Calculated properties

When Mg at the symmetric Σ3 (111)[1-10] tilt GB in body-centered cubic W (substitutional solute on the W site, 5.75 atoms nm⁻²) is calculated with r2SCAN meta-GGA, the smallest distance between an magnesium atom and any tungsten atom is 2.89 angstrom, the net Bader charge of the Mg solute atom is 1.58 e and the expansion normal to the boundary relative to the clean boundary is -0.04 angstrom.